First-principles data

DD-r2SCAN + one-dimensional multiphonon theory with HSE06 coupling gives an Ir interstitial (Irᵢ) in monoclinic HfO₂ [P2₁/c] (net magnetization 0 μB (q = +3), 1 μB (q = +2)) (remark: a lower electronic state was found; from an extrapolated curve; other routes probably dominate; such values missed their lab check badly, and real capture can be far faster) a direct multiphonon capture cross-section at 300 K (electron capture at charge +3) of 3.3e-22 cm².